Simulation summary

We ran BEEF-vdW on the V_{Ti}⁰ defect in monoclinic TiNiSi4 (C2/m, #12) (supercell size: 36 atoms) and found that its electronic DOS in a window of about ±0.4 eV centered on the Fermi energy is 0.367 states/eV per atom.